β-gallium sesquioxide, K incorporated on the Ga sublattice (K(Ga)), charge +1, spin 3/2, on the Ga site with 4 O at a mean 1.84 Å, about C1 symmetry, nucleus: K with 6 O at 2.22 to 3.22 Å, part of the defect, 2.22 Å from the atom with the most spin
functional: hybrid DFT (HSE06)
remark: a lower, rearranged state exists; the isotropic part lacks core polarization
isotropic ³⁹K hyperfine coupling a: 9.18 MHz
axial ³⁹K hyperfine coupling b (A∥ = a + 2b): 2.06 MHz